First-principles data

Crystal  Case  Functional  Remark  Result
amorphous InGaZnO4 (cooled at 3 K/ps)  Zn atom (neighbours O at 2.02, 2.05, 2.06, 2.07 and 2.10 Å; nearest metal Zn at 2.78 Å), defect-free, quenched sample 3  DFT-r2SCAN  not checked against measurements; a learned potential made the glass  initial-state Zn 1s binding energy relative to the average for zinc in the defect-free film -0.27 eV
amorphous In-Zn-O with In:Zn = 1:2  Zn atom (bonded to 5 O; to 4 O without the defect; 2.77 Å from the defect) at interstitial H (charge -1; as H on metal; nearest metals Zn at 1.6 Å, In at 2.0 Å, Zn at 2.3 Å, Zn at 2.8 Å and In at 3.3 Å)  DFT-r2SCAN  not checked against measurements; a learned potential made the glass; usually not the lowest form at this charge; without the cell's charged background, about 0.2 eV higher per unit of positive charge; with the core hole its sign may differ  initial-state Zn 1s binding energy relative to the average for zinc in the defect-free film -0.28 eV; initial-state contribution to the Zn 1s binding energy shift, referenced to the same atom with no defect present -0.40 eV
amorphous oxide with a metal composition of In:Ga:Zn = 1:1:2  Zn atom (bonded to 3 O; 3.46 Å from the defect) at an O vacancy holding one H (charge +1; as H on metal; the missing O was bonded to 1 In, 1 Ga and 2 Zn; nearest metals In at 2.0 Å, Zn at 2.3 Å, Zn at 2.4 Å, Ga at 2.7 Å and Zn at 3.5 Å)  DFT-r2SCAN  not checked against measurements; a learned potential made the glass; includes a lasting rearrangement of the glass; without the cell's charged background, about 0.2 eV higher per unit of positive charge; with the core hole its sign may differ  initial-state Zn 1s binding energy relative to the average for zinc in the defect-free film 0.55 eV; initial-state contribution to the Zn 1s binding energy shift, referenced to the same atom with no defect present -0.31 eV
amorphous In-Zn-O with In:Zn = 1:1  Zn atom (bonded to 5 O; 3.79 Å from the defect) at an O vacancy holding two H (charge +2; as one H on metal and a hydroxyl; the missing O was bonded to 3 In and 1 Zn; nearest metals Zn at 1.9 Å, In at 2.2 Å, In at 2.2 Å, In at 2.7 Å and Zn at 3.3 Å)  DFT-r2SCAN  not checked against measurements; a learned potential made the glass; the structure isn't a minimum in HSE06; without the cell's charged background, about 0.2 eV higher per unit of positive charge; with the core hole its sign may differ  initial-state Zn 1s binding energy relative to the average for zinc in the defect-free film 0.19 eV; initial-state contribution to the Zn 1s binding energy shift, referenced to the same atom with no defect present 0.36 eV